Formula; Symmetry; Theory; Volume [Å³ per atom]
InGa₃Sb₃As; P3m1; LDA; 28.2